Computed values

formula  symmetry  method  remark  energy of mixing from CsAlO2 and CsAlS2 in the Fd-3m structure [meV/atom]
CsAlSO  Imma  MACE-MPA-0 (machine-learned potential)  doubtful: the cell and its end members may not have kept one structure  -33.48